Calculations on AgTi3 [P4/nmm, No. 129] with r²SCAN yield a formation energy of 0.03 eV/atom.
With r2SCAN+rVV10, we obtain for PaNI [R-3m] a formation energy of -1.76 eV/atom.
With r²SCAN, we obtain for Na3MnTi2Se6 [P-1] a formation energy of -1.30 eV/atom.
With r2SCAN+rVV10, we obtain for Ag4Br5F2 [C2/m, No. 12] a formation energy of -0.61 eV/atom.
Calculations on TaNaRbBr6 [P-31c, No. 163] with r2SCAN+rVV10 yield a formation energy of -1.36 eV/atom.
Calculations on C8H10N4O5 [P-1, No. 2] with r2SCAN+rVV10 yield a formation energy of -0.33 eV/atom.
Calculations on thorium dodecaboride (ThB12) [Fm-3m, No. 225] with r²SCAN yield a formation energy of -0.26 eV/atom.
With r²SCAN, we obtain for Sn4Au2Co [C2/m, No. 12] a formation energy of -0.06 eV/atom.